Simulation summary

Compound & Space group & Case & Theory & Result \\
\hline
Cd2SrF6 & C2/m & - & DFT-r2SCAN & energy of formation -3.00 eV per atom \\
Ag3AuBa2Ge4 & P-4m2 & in the Ba2AuAg3Sn4 lattice & DFT-r2SCAN & calculated band gap 0.00 eV \\
Ta3HfC3Si & R3m & - & MACE-MPA-0 (machine-learned potential) & bulk modulus 224 GPa \\
CuCsF3 & P4/mbm & - & MACE-MPA-0 (machine-learned potential) & bulk modulus 22 GPa \\
RbCoC4O4 & I-4 & - & LAK & calculated band gap 4.07 eV \\
CuAl2Co2 & R3m & - & MACE-MPA-0 (machine-learned potential) & shear modulus (Hill average) 53.93 GPa; Young's modulus (Hill average) 142.3 GPa; elastic constant C11 216.7 GPa; elastic constant C12 92.11 GPa; elastic constant C13 77.24 GPa; elastic constant C33 259.6 GPa \\
Cs2SnPbSe6 & P1 & -1% biaxial strain in the (001) plane & DFT-r2SCAN & mean electron mass 0.60 electron masses \\
CH7N3O3 & P21/c & - & r2SCAN+D3(BJ) & calculated band gap 3.99 eV \\